Simulation summary

DFT (PBEsol) run on Li3PSe4 [I-42m] finished: hole effective mass (harmonic mean over directions) = 0.925 m0, G_VRH = 7.97 GPa, Hill-averaged Young's modulus = 21.88 GPa, second-order elastic constant C11 = 40.82 GPa, second-order elastic constant C12 = 23.68 GPa